First-principles data

At the HSE06 level, CaC2 (space group I4/mmm) (P = 8 GPa) shows a calculated electronic band gap of 1.94 eV.

According to DD-RSH-CAM, beta-PbCsBr3 (biaxially strained by -1.2% in the (001) plane) has a calculated electronic band gap of 3.13 eV.

At the PBEsol level, RaSb2O6 (space group P-31m) shows a calculated electronic band gap of 2.82 eV.

At the PBEsol level, BaSrBi4O12 (space group C2/m) (+0.8% biaxial strain in the (001) plane) shows a calculated electronic band gap of 1.31 eV.

According to HSE06, NiLuLiGe (space group F-43m) has a calculated electronic band gap of 0.73 eV.

At the rSCAN level, VNa2LiSe4 (space group I-42m) shows a calculated electronic band gap of 1.03 eV.

Experiment gives unstrained Mn2B (phase not stated) a band gap of 0 eV (a metal, no gap). At the vdW-DF2 level, Mn2B (space group I4/mcm) ((001) biaxial strain, ε∥ = +3%, ε⊥ = 0) shows a calculated electronic band gap of 0.00 eV.

According to LAK, Au2Ta (space group Immm) has a calculated electronic band gap of 0.00 eV.